Simulation summary

| crystal | case | method | remark | In 3d XPS binding energy shift vs. the mean over In atoms in the defect-free film [eV] |
|---|---|---|---|---|
| underdense amorphous InGaZnO4 of density 5.53 g/cm³ | In atom (with a share of the trapped electrons; neighbours O at 2.10, 2.11, 2.48 and 2.49 Å; H at 1.95 Å; nearest metal In at 2.77 Å; 1.43 Å from the defect) at an O vacancy holding one H (charge -1; as H on metal; the missing O was bonded to 2 In and 1 Ga; nearest metals In at 1.4 Å, In at 2.1 Å, Ga at 2.7 Å, Ga at 3.2 Å and Zn at 3.2 Å) | HSE06 ΔSCF on r2SCAN geometries | not checked against measurements; a learned potential made the glass; it may ionize in a larger cell; metals trap two of the electrons, and in HSE06 such forms are almost never as stable as charge +1; without the cell's charged background, about 0.2 eV higher per unit of positive charge | -0.56 |
| amorphous In2O3 | In atom (with a share of the trapped electrons; neighbours O at 2.09, 2.16, 2.24 and 2.26 Å; nearest metal In at 3.11 Å; 2.04 Å from the defect) at an O vacancy (charge 0; the missing O was bonded to 3 In; nearest metals In at 1.7 Å, In at 2.0 Å, In at 2.6 Å, In at 3.8 Å and In at 3.8 Å) | LAK ΔSCF on r2SCAN geometries | not checked against measurements; a learned potential made the glass; it may ionize in a larger cell | -0.35 |
| amorphous InGaZnO_x (In/Ga/Zn molar ratio 2/2/1) | In atom (with a share of the trapped electrons; neighbours O at 2.21, 2.24, 2.30, 2.47 and 2.63 Å; nearest metal Zn at 2.73 Å; 3.31 Å from the defect) at interstitial H (charge -1; as a hydroxyl; nearest metals Ga at 2.3 Å, Ga at 2.8 Å, In at 2.9 Å, Zn at 2.9 Å and In at 3.3 Å) | LAK ΔSCF on r2SCAN geometries | not checked against measurements; a learned potential made the glass; metals trap two of the electrons, and in HSE06 such forms are almost never as stable as charge +1; includes a lasting rearrangement of the glass; without the cell's charged background, about 0.2 eV higher per unit of positive charge | -0.65 |